Calculated properties

With PBEsol+DMFT, we obtain for RhNi$_{3}$Cu$_{4}$ (I4/mmm) (under an applied pressure of 10 GPa) a largest lasting moment of a d shell in the paramagnet of 0.341 μB, a largest instantaneous moment of a d shell of 1.132 μB and a mass enhancement of the quasiparticles of 1.795.

With PET-OMAD-S (machine-learned potential), we obtain for Nb$_{4}$IrRhAl$_{6}$ (P-3m1) a formation energy of -0.60 eV per atom.

Calculations on H6VO3F3 (R3m) (at 6 GPa) with GGA-PBEsol yield a largest spin moment on one atom of 1.838 μB.

Calculations on MgPt$_{4}$PdSb (P4/mmm) with PET-MAD-S 1.6 (machine-learned potential) yield a volume of 17.0 Å³ per atom.

Calculations on Be$_{2}$Ag$_{4}$SiGeS$_{8}$ (Amm2) with PET-MAD-S 1.6 (machine-learned potential) yield a volume of 19.4 Å³ per atom.

With rev-vdW-DF2, we obtain for InTeF (P-1) a volume of 25.3 Å³ per atom.

With SevenNet-0+D3(BJ) (machine-learned potential), we obtain for LiScSn$_{2}$O$_{6}$ (R3) (remark: without LO-TO splitting) a highest zone-center phonon of 667 cm⁻¹.

With LDA (VWN), we obtain for La$_{3}$Ir$_{7}$Pd$_{2}$ (R-3m) a calculated band gap of 0.00 eV.

With GGA-PBEsol, we obtain for Sr$_{2}$PtAuAl$_{12}$ (I4/mmm) a density of states within about 0.4 eV of the Fermi level of 0.250 states/eV per atom.

With HSE, we obtain for Ni2MoS2Se4 (P3m1) (on the lattice of V2MoS2Se4) a calculated band gap of 0.00 eV.

Calculations on Co$_{4}$PtPd$_{4}$ (I4/mmm) with MACE-MPA-0 (machine-learned potential) yield a lowest optical phonon at the zone centre (negative if imaginary) of 70.11 cm⁻¹.

With HSE, we obtain for CdHgZn2Te2Se2 (P1) (on the lattice of MgHgZn2Te2Se2) a calculated band gap of 1.29 eV.

Calculations on η-uranium trioxide (+1.8% shear deformation between [100] and [010]) with PET-OMat-S (machine-learned potential) yield an energy relative to the unstrained cell of 1.336 meV/atom and a shear stress of 1.719 GPa.

Calculations on SrSnS$_{3}$ (Cmcm) with r²SCAN yield a transverse speed of sound in a polycrystal of 2.802 km/s and an elastic Debye temperature of 326.0 K.

Calculations on tungsten bronze K$_{2}$LaNb$_{5}$O$_{15}$ ((001)-plane biaxial strain: -3.6%, cell clamped out of plane) with AM05 yield a calculated band gap of 1.94 eV.

Calculations on C9H9NO2 (P-1) (+2.4% biaxial strain in the (001) plane, other dimensions held) with rVV10 yield a calculated band gap of 2.67 eV.